Computed values

Calculations on tetragonal FePdB₂ [I4̄m2, no. 119] with PET-OMat-S (machine-learned potential) (remark: without LO-TO splitting) yield a highest optical phonon frequency at Γ of 688 cm^-1.
With PET-OMAD-S (machine-learned potential), we obtain for tetragonal Li₅Cl₄Br [I4/mmm, no. 139] (at 12 GPa) a volume of 13.7 Å³/atom.
Calculations on cubic PbSi₃C₄ [P4̄3m, no. 215] with PBE+D3(BJ) (remark: doubtful: it includes the strain energy of another functional's geometry) yield a total-energy difference E − E(ordered Amm2) of -36.06 meV/atom.
With GGA-PBEsol, we obtain for rhombohedral AlB₄N₅ [R3m, no. 160] a CBM effective mass of 0.50 m0.